Computed values

* CO adsorbed on Al-terminated D023-ZrAl3(110): rev-vdW-DF2 zero-point energy change on adsorption (ΔZPE) 0.06 eV, q_ads (Bader) -0.71 e, ΔΦ upon adsorption (1 adsorbate per 1.47 nm²) 0.16 eV, highest harmonic wavenumber of the adsorbate 1805 1/cm
* Al(iPr-amd)(CH3)2 adsorbed on Al/Cu-terminated θ-CuAl2(101), iPr-amd: N,N'-diisopropylacetamidinate: rev-vdW-DF2 zero-point energy change on adsorption (ΔZPE) 0.03 eV, q_ads (Bader) -0.40 e, ΔΦ upon adsorption (1 adsorbate per 1.88 nm²) -0.74 eV, highest harmonic wavenumber of the adsorbate 3087 1/cm
* CO2 adspecies on the Al termination of NiAl(100): rev-vdW-DF2 zero-point energy change on adsorption (ΔZPE) 0 eV, q_ads (Bader) -1.89 e, ΔΦ upon adsorption (1 adsorbate per 1.0 nm²) 0.27 eV, highest harmonic wavenumber of the adsorbate 1239 1/cm
* CH3CH(CH3)NH2 adsorbed on Al/Cu-terminated η2-CuAl (001) (b < c < a axis convention): rev-vdW-DF2 zero-point energy change on adsorption (ΔZPE) 0.06 eV, q_ads (Bader) -0.11 e, ΔΦ upon adsorption (1 adsorbate per 1.23 nm²) -0.79 eV, highest harmonic wavenumber of the adsorbate 3337 1/cm
* SiCl3N(CH3)2 adsorbed on Si/Ti-terminated Ti5Si3(0001): rev-vdW-DF2 (remark: the program warned about an electronic state; some starts fell apart, so it may be short-lived) zero-point energy change on adsorption (ΔZPE) 0.03 eV, q_ads (Bader) -0.25 e, ΔΦ upon adsorption (1 adsorbate per 1.44 nm²) -0.72 eV, highest harmonic wavenumber of the adsorbate 3044 1/cm